Computed values

crystal; space group; functional; result
Ag2PbSeS2; Cmc2_1; HSE06 with spin-orbit coupling; HSE06 band gap including spin–orbit coupling 0.24 eV
zinc-blende CdSe; F-43m; HSE06 with spin-orbit coupling; "HSE06 band gap including spin–orbit coupling 1.45 eV; signed inversion gap at the HSE06 level (positive if normal, negative if inverted) 1.45 eV"
Ga2SnTe; I-42d; HSE06 with spin-orbit coupling; "HSE06 band gap including spin–orbit coupling 0.51 eV; signed inversion gap at the HSE06 level (positive if normal, negative if inverted) 0.51 eV"
Cu2BeGeTe4; I-42m; HSE06 with spin-orbit coupling; HSE06 band gap including spin–orbit coupling 0.00 eV
Bi3AsTe3; P2_1/m; HSE06 with spin-orbit coupling; "HSE06 band gap including spin–orbit coupling 0.00 eV; signed inversion gap at the HSE06 level (positive if normal, negative if inverted) 0.35 eV"
Cu2SnTe2S; Cmc21; HSE06 with spin-orbit coupling; HSE06 band gap including spin–orbit coupling 0.52 eV
ZrTaN3; Pnma; HSE06 with spin-orbit coupling; "HSE06 band gap including spin–orbit coupling 0.49 eV; signed inversion gap at the HSE06 level (positive if normal, negative if inverted) 1.79 eV"
AgCuHgGeTe4; I-4; HSE06 with spin-orbit coupling; "HSE06 band gap including spin–orbit coupling 0.00 eV; signed inversion gap at the HSE06 level (positive if normal, negative if inverted) 0.02 eV"
HgCdTeS; R3m; HSE06 with spin-orbit coupling; "HSE06 band gap including spin–orbit coupling 0.00 eV; signed inversion gap at the HSE06 level (positive if normal, negative if inverted) 0.01 eV"
Sn3TeSe2; P-3m1; HSE06 with spin-orbit coupling; "HSE06 band gap including spin–orbit coupling 0.10 eV; signed inversion gap at the HSE06 level (positive if normal, negative if inverted) 0.22 eV"